compound, symmetry, case, theory, remark, bulk modulus [GPa]
Fe1 Mn1 Ni1 Pt1, #47, -, MACE-MPA-0 (machine-learned potential), -, 183
Mg2HfGeO6, R3, -, MACE-MPA-0 (machine-learned potential), -, 150
TaSi3Ge4, P-43m, -, GFN1-xTB (tight binding), -, 78
Cs2HgS, Fm-3m, -, PET-OMAD-S+D3(BJ) (machine-learned potential), -, 23
Cr1 Ge3 Y1, #194, -, PET-OMat-S (machine-learned potential), -, 109
Al1 As3 In2, #119, -, DFT (PBEsol), -, 61
ordered In₀.₅Al₁.₅O₃, #148, R3 atomic arrangement with 12% mixed pairs, MACE-MPA-0 (machine-learned potential), -, 208
Ga4Al2N3P3, P3m1, -, DFT (PBEsol), -, 114
Sr2PbGeO6, P4/mmm, -, MACE-MPA-0 (machine-learned potential), -, 126
ordered Cd₀.₅Zn₀.₅S₀.₅Se₀.₅, #156, -, PET-OMat-S (machine-learned potential), -, 52
ordered Mg₀.₅Hg₀.₅O, #156, -, DFT (PBE), -, 90
Hf1 Li1 Mo1 Na1 O6, #146, -, PET-MAD-S 1.6+D3(BJ) (machine-learned potential), -, 99
Cd1 Mn1 S1 Se1, #156, moments aligned ferromagnetically, DFT (PBE), -, 51
SnGeBi4Se8, C2/m, -, GFN1-xTB (tight binding), -, 53
Sc4Fe2InAl, Pmmm, -, PET-OMat-S (machine-learned potential), -, 88
Ge2 Sb1 V1, #160, -, PET-OMAD-S (machine-learned potential), -, 79
As3 Cl1 Mg1 Zr2, #123, -, MACE-MPA-0 (machine-learned potential), -, 66
NbTi3Si4, Pmmm, -, PET-OMat-S (machine-learned potential), -, 139
Cu1 N1 Sr1, #194, -, DFT (PBE), -, 83
Co3 Mo2 Pd3, #47, -, MACE-MPA-0 (machine-learned potential), -, 216
In2Al2PSb3, Pmm2, -, DFT (PBEsol), -, 53
C2 Si1 Zr1, #160, -, PET-OMAD-S (machine-learned potential), doubtful: the cell is unstable against strain in DFT, 160
Al1 Ga1 Te3, #12, -, PET-MAD-S 1.6 (machine-learned potential), -, 48
Mg6ZnS7, I-4m2, -, MACE-MPA-0 (machine-learned potential), -, 58